Simulation summary

[DFT (PBEsol)] LaAuAs, thin (11-20)-oriented layer, about 9 Å thick (on the ordered crystal's own axes): a-axis lattice constant = 4.156 Å, b = 7.594 Å, average nearest-neighbor distance = 2.754 Å, geometric thickness (center to center of the outermost atoms) = 7.152 Å
[HSE06 hybrid DFT] MgZn3Se2Te2 in P3m1, Al substituting for Zn (next to 1 Se and 3 Te), 1 in 12: calculated max. energy gap near EF = 1.696 eV, calculated gap between the highest occupied and lowest unoccupied levels = 0.000 eV
[PET-OMAD-S (machine-learned potential)] LaY2In6 in P6/mmm, (10-10) surface, 14.7 Å film: surface formation energy = 0.68 J/m²
[PET-MAD-S 1.6 (machine-learned potential)] Pt3CuAl8 in C2/m, Au substituting for Pt (site 2 of 2), 1 in 9: energy of substitution = 1.44 eV
[MACE-MPA-0 (machine-learned potential)] pyrite-type PdS2 in Pa-3: E_form = -0.20 eV/atom; vs expt.: PdS2 (Pbca): formation enthalpy -19 kcal/mol
[HSEsol] BeP2 in P21/c, (001) surface, 3.4 Å film (remark: doubtful: it includes the strain energy of another functional's geometry): surface formation energy = 0.96 J/m²
[HISS] La2BiTe in I41/amd, (101) surface, 11.6 Å film: density of states within about 0.2 eV of the Fermi energy = 0.339 states/eV per atom
[DFT (PBEsol)] Mg2NiAg in Fm-3m, (110) face, 6.7 Å film: surface formation energy = 1.12 J/m²
[r2SCAN meta-GGA] BaTiBi3 in P6_3/mmc, (10-10) face, 13.0 Å film: density of states within about 0.2 eV of the Fermi energy = 0.565 states/eV per atom
[rev-vdW-DF2] Sc2PAs in R-3m, Se substituting for P, 1 in 13: density of states within about 0.4 eV of the Fermi energy = 0.152 states/eV per atom
[HISS] Bi5Se8 in F-43m, (001) surface, 6.0 Å film: work function φ = 5.38 eV
[r²SCAN+SOC] GeSiC in I4_1md (remark: doubtful: it includes the strain energy of another functional's geometry): E_form = 0.39 eV/atom
[HISS+SOC] Cs2RbScF6, thin (110)-oriented layer, about 13 Å thick (on the ordered crystal's own axes), with Br for the outermost F: calculated VBM–CBM gap = 3.67 eV
[TM] Hf3RhS6 in R-3: density of states within about 0.2 eV of the Fermi energy = 0.494 states/eV per atom
[vdW-DF-cx] Lu2O2Se in P63/mmc: harmonic average of the effective mass of holes over crystal directions = 0.672 mₑ
[optPBE-vdW] Ag2Cu3F8 in C2/m, (110) face, 15.3 Å film (remark: doubtful: it includes the strain energy of another functional's geometry): surface formation energy = 0.27 J/m²